α-quartz SiO2 (P3221), Mg_{Si}–Ga_{Si} center, ground-state configuration in each charge state / DFT (r2SCAN) (remark: depends on the cell's size; not checked against measurements) / relaxation volume at charge -1, Fermi level at the top of the valence band: 26.4 Å3 / relaxation volume ΔV_rel of the -1 charge state, Fermi energy at the conduction band edge: 11.4 Å3 / sensitivity of the defect formation energy to biaxial tensile strain in the (001) plane, charge state -1, electron chemical potential at the VBM: -174 meV/% / strain derivative of the defect formation energy for uniaxial stress along [100] (tensile strain positive), charge state -1, E_F at the VBM, minimum over defect orientations: -106 meV/% / max ∂E_form/∂ε for [100] uniaxial stress, tension positive, maximum taken over orientations, charge state q = -1, ε_F = VBM: -18 meV/%
monoclinic HfO2 (P21/c), N_{O}–Ca_{Hf} center, ground-state configuration in each charge state / DFT (r2SCAN) (remark: not checked against measurements) / relaxation volume at charge +1, Fermi level at the top of the valence band: 10.7 Å3 / relaxation volume ΔV_rel of the +1 charge state, Fermi energy at the conduction band edge: 11.6 Å3
GaN, V_{N}–Ca_{Ga} center, ground-state configuration in each charge state / hybrid DFT (HSE06) (remark: not checked against measurements) / relaxation volume at charge +1, Fermi level at the top of the valence band: 11.3 Å3 / relaxation volume ΔV_rel of the +1 charge state, Fermi energy at the conduction band edge: 17.4 Å3 / sensitivity of the defect formation energy to biaxial tensile strain in the (001) plane, charge state +1, electron chemical potential at the VBM: -266 meV/% / strain derivative of the defect formation energy for uniaxial stress along [100] (tensile strain positive), charge state +1, E_F at the VBM, minimum over defect orientations: -96 meV/% / max ∂E_form/∂ε for [100] uniaxial stress, tension positive, maximum taken over orientations, charge state q = +1, ε_F = VBM: -80 meV/%
4H-SiC (P63mc), B on C's site next to Mg on Si's site, in its lowest form at each charge / hybrid DFT (HSE06) (remark: the pair may not be bound; not checked against measurements) / relaxation volume at charge -3, Fermi level at the top of the valence band: 13.3 Å3 / relaxation volume ΔV_rel of the -3 charge state, Fermi energy at the conduction band edge: 12.1 Å3 / sensitivity of the defect formation energy to biaxial tensile strain in the (001) plane, charge state -3, electron chemical potential at the VBM: -309 meV/% / first derivative of the defect formation energy with respect to tensile strain, [100] uniaxial stress, q = -3, Fermi level pinned at the top of the valence band: -122 meV/%